DFT results

HSE06's gap, shifted by Allen-Heine-Cardona theory (r2SCAN) and a learned potential's expansion (of a structure that only it relaxed) run on Ca2Si5N8 in Cc finished: band gap at 300 K, with r2SCAN's phonons = 4.12 eV
HSE06's gap, shifted by Allen-Heine-Cardona theory (r2SCAN) and a learned potential's expansion (of a structure that only it relaxed) run on O₄PbZr in Cmmm finished: band gap at 300 K, with r2SCAN's phonons = 2.10 eV
HSE06's gap, shifted by Allen-Heine-Cardona theory (r2SCAN) and a learned potential's expansion (of a structure that only it relaxed) run on MgZrO₃ (magnesium zirconate) in R3c finished: band gap at 300 K, with r2SCAN's phonons = 5.57 eV